DFT results

- tetragonal CdZnSe2 [#115]: r²SCAN+rVV10 E_form -0.76 eV atom⁻¹
- tetragonal Ce2Ni2In [#127]: r2SCAN meta-GGA mean atomic volume 20.3 A^3/atom
- (010) σ-Ni2P2O7 surface [#14]: r²SCAN+U E_vac − E_VBM 7.53 eV
- Y7Pt3 [P63mc], neutral Y vacancy: r2SCAN meta-GGA vacancy-induced change in total magnetic moment -2.78 Bohr magnetons
- (11-26) hexagonal Rb3Bi surface [#194]: r²SCAN+rVV10 (remark: perhaps lowered by a distortion) E_surf 0.29 J/m^2
- (10-10) trigonal BaBAsO5 surface [#152]: r²SCAN+rVV10 electron affinity at the semilocal level 2.72 eV, semilocal IP 7.27 eV
- orthorhombic CuMg2AlSe4 [#31]: r2SCAN meta-GGA magnetic moment per atom 0.00 μ_B/atom
- (21-30) hexagonal BaPt3Au2 surface [#191]: r2SCAN meta-GGA E_surf 1.28 J/m^2
- InSn2As [I-42d], (211) surface: r²SCAN+rVV10 E_surf 0.65 J/m^2
- orthorhombic Sr2GeS4 [#40], start: r²SCAN: G0W0@r²SCAN smallest direct energy gap from single-shot GW with r²SCAN orbitals and eigenvalues 4.46 eV, lowest direct bandgap relative to the fundamental bandgap (one-shot GW from r2SCAN) 0.00 eV
- (201) monoclinic LaCu3Si2 surface [#12]: r2SCAN meta-GGA E_surf 1.17 J/m^2
- orthorhombic SrNiZn [#62]: r2SCAN meta-GGA shear modulus of elasticity 22 GPa, Young's modulus (Y) 57 GPa